DFT results

With MACE-MPA-0 (machine-learned potential), we obtain for hexagonal Ru9Ir (No. 187) an elastic constant C44 of 185.6 GPa and a Poisson's ratio (Hill average) of 0.254.
Calculations on hexagonal Mg4Pt2InAl (No. 187) with SevenNet-0 (machine-learned potential) yield an elastic constant C44 of 26.98 GPa, a Poisson's ratio (Hill average) of 0.372, a longitudinal speed of sound in a polycrystal of 4.350 km/s, a transverse speed of sound in a polycrystal of 1.961 km/s and an elastic Debye temperature of 247.0 K.
Calculations on tetragonal WPtAu (No. 129) with PET-OMat-S (machine-learned potential) yield an elastic constant C44 of 31.45 GPa, a Poisson's ratio (Hill average) of 0.379, a longitudinal speed of sound in a polycrystal of 3.701 km/s, a transverse speed of sound in a polycrystal of 1.634 km/s and an elastic Debye temperature of 215.8 K.
With SevenNet-0+D3(BJ) (machine-learned potential), we obtain for tetragonal ScSi2TaO8 (No. 119) an elastic constant C44 of 89.72 GPa, a Poisson's ratio (Hill average) of 0.308, a longitudinal speed of sound in a polycrystal of 8.055 km/s, a transverse speed of sound in a polycrystal of 4.245 km/s and an elastic Debye temperature of 645.6 K.
With PET-OMat-S (machine-learned potential), we obtain for SrPtZn (P63/mmc) an elastic constant C44 of 23.78 GPa, a Poisson's ratio (Hill average) of 0.344, a longitudinal speed of sound in a polycrystal of 3.287 km/s, a transverse speed of sound in a polycrystal of 1.602 km/s and an elastic Debye temperature of 185.1 K.
Calculations on hexagonal Ta5CN4 (No. 187) with SevenNet-0 (machine-learned potential) yield an elastic constant C44 of 115.2 GPa and a Poisson's ratio (Hill average) of 0.306.
Calculations on hexagonal Ag3CuIn3 (No. 194) with PET-OMAD-S (machine-learned potential) yield an elastic constant C44 of 18.30 GPa, a Poisson's ratio (Hill average) of 0.407, a longitudinal speed of sound in a polycrystal of 3.157 km/s, a transverse speed of sound in a polycrystal of 1.249 km/s and an elastic Debye temperature of 157.6 K.
With DFT (r2SCAN), we obtain for hexagonal Nb2CoNi3 (No. 194) (remark: doubtful) an elastic constant C44 of 73.55 GPa, a Poisson's ratio (Hill average) of 0.286, a longitudinal speed of sound in a polycrystal of 5.593 km/s, a transverse speed of sound in a polycrystal of 3.064 km/s and an elastic Debye temperature of 435.0 K.